| crystal | case | theory | remark | result |
|---|---|---|---|---|
| bare NiSi(010), in the setting Pnma, whose b is the shortest axis | As atom (in AsH; bonded to H, and to Si and 2 Ni of the surface) of reacted AsH3 (split into AsH (on Ni and Si) and 2 × H (on Si)), coverage 0.89 per nm² | RPBE ΔSCF on r2SCAN+rVV10 geometries | its lab check passed, but had no case like this; the thin slab distorts; the surface is metastable, as it has a lower form; its calibration, in a metal, may not carry over; other products may be lower | core-level As 3d5/2 binding energy (from the Fermi level, calibrated to one measured line) 41.00 eV |
| clean (110)-oriented GaAs surface | surface As atom (bonded to H and 3 Ga; 0.4 Å below the adsorbate-free surface's top heavy atom) beside reacted HBr (split into Br (on Ga) and H (on As)), coverage 0.74 per nm² | HSE06 ΔSCF on r2SCAN+rVV10 geometries | its lab check passed, but had no case like this; its calibration, in a metal, may not carry over; other products may be lower | core-level As 3d5/2 binding energy (from the vacuum level of the adsorbate-free surface, calibrated to one measured line) 46.55 eV |
| bare In0.5Ga0.5As(110) | surface As atom (bonded to Ga and 2 In; level with the surface's top heavy atom; one of 3 alike) | HSE06 ΔSCF on r2SCAN+rVV10 geometries | its lab check passed, but had no case like this; the alloy is an ordered stand-in; its calibration, in a metal, may not carry over | core-level As 3d5/2 binding energy (from the vacuum level, calibrated to one measured line) 45.34 eV |
| clean (110)-oriented NiAl surface | As atom (in AsH; bonded to H, and to 2 Ni and 2 Al of the surface) of reacted AsH3 (split into AsH (on Al and Ni) and 2 × H (on Ni)), coverage 1.08 per nm² | PBEsol ΔSCF on r2SCAN+rVV10 geometries | its lab check passed, but had no case like this; its calibration, in a metal, may not carry over; other products may be lower | core-level As 3d5/2 binding energy (from the Fermi level, calibrated to one measured line) 41.07 eV |
| p(2×2) asymmetric-dimer reconstruction of clean Si(100) | As atom (bonded to 3 H, and to Si of the surface) of intact adsorbed AsH3, coverage 0.85 per nm² | r2SCAN ΔSCF on r2SCAN+rVV10 geometries | its lab check passed, but had no case like this; its calibration, in a metal, may not carry over; at best metastable, as a reacted form is lower | core-level As 3d5/2 binding energy (from the vacuum level of the adsorbate-free surface, calibrated to one measured line) 48.67 eV |
| pristine Cu(111) | As atom (bonded to 3 H, and to Cu of the surface) of intact adsorbed AsH3, coverage 1.14 per nm² | PBEsol ΔSCF on r2SCAN+rVV10 geometries | its lab check passed, but had no case like this; its calibration, in a metal, may not carry over | core-level As 3d5/2 binding energy (from the Fermi level, calibrated to one measured line) 42.58 eV |
| Mo(110)-(2×1)-O (θ = 1/2, 3-fold hollow sites) | As atom (in AsH; bonded to H, and to 3 Mo of the surface) of reacted AsH3 (split into AsH (on Mo) and 2 × H (on Mo)), coverage 0.89 per nm² | PBEsol ΔSCF on r2SCAN+rVV10 geometries | its lab check passed, but had no case like this; its calibration, in a metal, may not carry over; other products may be lower | core-level As 3d5/2 binding energy (from the Fermi level, calibrated to one measured line) 40.48 eV |
| pristine Ir(111) | As atom (bonded to 3 Ir of the surface) of reacted AsH3 (split into As (on Ir) and 3 × H (on Ir)), coverage 0.98 per nm² | RPBE ΔSCF on r2SCAN+rVV10 geometries | its lab check passed, but had no case like this; its calibration, in a metal, may not carry over; other products may be lower | core-level As 3d5/2 binding energy (from the Fermi level, calibrated to one measured line) 40.76 eV |